Compound, Space group, Case, Theory, Remark, Result, expt.
Fe2GaO4, "Imma, no. 74", "+2.4% biaxial strain in the (001) plane, other dimensions held", MACE-MPA-0 (machine-learned potential), -, strain energy per atom 12.14 meV per atom; mean in-plane stress σ_∥ (positive = tensile) 6.857 GPa, -
Na2SO, "P31m, no. 157", -2% biaxial strain in the (0001) plane, PBE, -, V/N 17 Å³ per atom, -
SnCdSSe, "R3m, no. 160", -, PBEsol, -, min. optical phonon freq. at Γ (imag. as negative) 70.28 cm⁻¹, -
zinc-blende GaSb, F-43m, -3% uniaxial strain along [111], PET-OMAD-S (machine-learned potential), -, min. optical phonon freq. at Γ (imag. as negative) 217.4 cm⁻¹, -
ZrNbN2, "P3m1, no. 156", -, PET-OMAD-S (machine-learned potential), -, formation energy -1.6 eV atom⁻¹, -
PtSeTe, "P3m1, no. 156", +2% uniaxial strain along [1-100], PBE+D3(BJ), -, average DOS within approximately ±0.2 eV of the Fermi level 0.335 states/eV per atom; Fermi-surface average of v_F 5.413 10⁵ m/s; strain energy per atom 3.135 meV per atom; uniaxial stress σ (positive in tension) 2.386 GPa, -
V2N, I41/amd, -, SevenNet-l3i5 (machine-learned potential), -, V/N 10 Å³ per atom, -
Sc2Hf2O5Se2, I4/mmm, at 4 GPa, r2SCAN, -, harmonic average of the effective mass of holes over crystal directions 0.522 m_0, -
IrPtSi2, "Pmc2_1, no. 26", +3.6% shear strain between [010] and [100], PBEsol, -, mean nearest-neighbour (NN) spacing 2.396 angstrom; shortest bond length from Si to its first coordination sphere 2.382 angstrom; distance from silicon to the furthest atom in its first coordination sphere 2.876 angstrom, -
RhCo, P-6m2, -, AM05, -, density of states at the Fermi level 1.247 states/eV per atom; Fermi-surface average of v_F 3.356 10⁵ m/s; spin polarization near E_F 0.33 %; largest on-site spin moment 1.843 μB, -
HfNbN2, "P-6m2, no. 187", -, PBE, -, "elastic stiffness constant C13 99.14 GPa; elastic stiffness constant C33 709.9 GPa; elastic stiffness constant C44 131.9 GPa; Poisson's ratio (Hill) 0.240; longitudinal wave velocity of the polycrystalline aggregate 6.779 km s⁻¹; speed of sound (shear waves, polycrystal) 3.963 km s⁻¹", -
TiGeO4, F-43m, on the lattice of SiGeO4, PBE, -, average of the 4 shortest interatomic distances from the Ti site 1.701 angstrom, -
YAl3O6, "R3, no. 146", -, PBEsol, doubtful, harmonic average of the effective mass of holes over crystal directions 1.046 m_0, -
InGa3Sb4, "Amm2, no. 38", -, PBE, -, "Hill-averaged shear modulus G_H 24.70 GPa; VRH Young's modulus 61.95 GPa; Poisson's ratio (Hill) 0.254; estimated Vickers hardness (empirical correlation) 3.730 GPa; longitudinal wave velocity of the polycrystalline aggregate 3.752 km s⁻¹; speed of sound (shear waves, polycrystal) 2.154 km s⁻¹", -
GdCo3B2, "P6/mmm, no. 191", +3% uniaxial strain along [0001], LDA (VWN), -, average DOS within approximately ±0.2 eV of the Fermi level 0.610 states/eV per atom; spin polarization near E_F 1.81 %; largest on-site spin moment 6.908 μB, -
Pt4Bi7Sb, R3, "+1.6% biaxial strain in the (0001) plane, other dimensions held", PET-OMat-S (machine-learned potential), -, strain energy per atom 6.274 meV per atom; mean in-plane stress σ_∥ (positive = tensile) 2.326 GPa, -
C14 Laves phase ZrFe2, -, at 4.5 GPa, r2SCAN, -, theoretical energy band gap 0.0 eV, -
AgAuNi2F6, "Cmcm, no. 63", -, PBE+U, -, largest on-site spin moment 1.830 μB, -
PdNi3Sn4, "Pm, no. 6", +2% biaxial strain in the (100) plane, PBEsol, doubtful, strain energy per atom 3.247 meV per atom, -
AgCuS, "P4/nmm, no. 129", +1.2% biaxial strain in the (100) plane, PBEsol, -, lattice parameter c 6.077 angstrom; density 7.313 g cm⁻³; mean nearest-neighbour (NN) spacing 2.461 angstrom; shortest bond length from Ag to its first coordination sphere 2.576 angstrom; distance from silver to the furthest atom in its first coordination sphere 2.852 angstrom; out-of-plane strain ε_⊥ for the (100) orientation -1.586 %, "unstrained AgCuS (stromeyerite, Cmcm): density 6.26 g/cm³"
GaAlNAs, "Pmm2, no. 25", -, PBE, -, V/N 17 Å³ per atom, -
Pb4SnSeTe4, "Imm2, no. 44", +1.2% uniaxial strain along [001], PBE, -, length of lattice vector a 4.548 angstrom; lattice constant b 6.473 angstrom; lattice parameter c 23.22 angstrom; density 7.467 g cm⁻³; mean nearest-neighbour (NN) spacing 3.141 angstrom; shortest bond length from Sn to its first coordination sphere 3.134 angstrom, -
Y3InN4, Pm-3m, -, WC, -, theoretical energy band gap 0.0 eV, -
As2Sb2SeTe5, "Pm, no. 6", +0.5% biaxial strain in the (001) plane, PBE+D3(BJ), -, length of lattice vector a 7.158 angstrom; lattice constant b 4.139 angstrom; lattice parameter c 9.912 angstrom; density 6.459 g cm⁻³; mean nearest-neighbour (NN) spacing 2.851 angstrom; shortest bond length from As to its first coordination sphere 2.579 angstrom, -